cubic Ba<sub>2</sub>ScSnO<sub>6</sub> (Fm-3m)
functional: TM
V/N: 14.5 Å³/atom

Nb2Si3C5 (P3m1)
functional: PBEsol
V/N: 11.8 Å³/atom

rhombohedral ZnLa<sub>2</sub>VO<sub>6</sub> (R-3)
functional: r2SCAN
formation energy per atom: -3.05 eV atom⁻¹

NaGaSe2 (I-42d)
functional: PBEsol
total (electronic + ionic) dielectric constant: 9.5